DFT-r2SCAN predicts that Hf-site In in Hf3Zn3N [Fd-3m] (1 in every 12 substituted) has a substitutional energy of 2.35 eV.
DFT-r2SCAN predicts that RuIr6Ni [P4/mmm] has a unit-cell parameter a of 3.797 Å and a c-axis lattice parameter of 7.616 Å.
mTASK predicts that Ni-site Re in awaruite (Ni3Fe) (1 in every 24 substituted) has a density of electronic states g(E) within roughly 0.4 eV on either side of the Fermi level of 0.564 states/eV per atom, a spin polarization near the Fermi level of -37.40 % and a maximum spin magnetic moment on a single atom of 3.356 Bohr magnetons.
r2SCAN+rVV10 gives Li-site Ni in Na2Li2RuO4 [C2/m] (1 in every 6 substituted) (remark: not the ground state) a calculated largest spacing between adjacent energy levels near the Fermi level of 0.213 eV and a calculated energy gap between occupied and unoccupied states of 0.077 eV.